FeCo (R-3m, No. 166), in the unit cell of FePd by DFT-PBE → density of states within about 0.2 eV of the Fermi energy 1.192 states/eV per atom, avg. Fermi velocity v_F 2.653 10⁵ m/s, spin polarization around the Fermi energy -72.76 %, maximum site-projected spin moment 2.778 μB; vs lab value: unstrained Fe0.5Co0.5 (B2, Pm-3m): ordered moment = 3 μB (for Fe, ordered alloy, approximate value, polarised neutron diffraction)
Ag2As2SnS6 (P-3, No. 147) by DFT-HSE06 → calculated smallest valence-to-conduction band gap at the same k-point 1.263 eV
In5N2Sb3 (R3m, No. 160) by DFT-PBE → formation energy from the elements 0.3 eV per atom
Ti4CP2 (P-62m, No. 189) by SCAN → density of states within about 0.4 eV of the Fermi energy 0.595 states/eV per atom
OsSb2 (Pnnm, No. 58), -2% uniaxial strain parallel to [100] by DFT-PBEsol → CBM effective mass 0.76 m0
ZnBi2O6 (P4_2/mnm, No. 136), (001) biaxial strain, ε = +3% by LAK → average volume per atom 14 Å³ per atom
Fe2CoNi (Cm, No. 8) by DFT-r2SCAN → density of states within about 0.2 eV of the Fermi energy 0.681 states/eV per atom, avg. Fermi velocity v_F 3.566 10⁵ m/s, spin polarization around the Fermi energy -60.55 %, maximum site-projected spin moment 2.930 μB
Y2GeSiO7 (Cm, No. 8) by DFT-PBE → formation energy from the elements -2.9 eV per atom